1. alpha-aluminum oxide, N_O–Ge_Al complex, charge -1, spin 1/2, about C1 symmetry, nucleus: Al with 6 O at 1.82 to 1.99 Å, 3.59 Å from the atom with the most spin: r2SCAN on HSE06 geometries (remark: this charge is never the stable one) ²⁷Al quadrupolar coupling constant -3.22 MHz, N↑ − N↓ in the atom's Voronoi cell 0.003 electrons
2. wurtzite AlN [P63mc], Li on Al's site next to Zn on Al's site, charge -1, spin 1, about Cs symmetry, nucleus: Al with 4 N at 1.86 to 1.91 Å, 4.63 Å from the atom with the most spin, mean of 4 alike: PBEsol on HSE06 geometries ²⁷Al quadrupolar coupling constant 4.41 MHz, N↑ − N↓ in the atom's Voronoi cell 0.002 electrons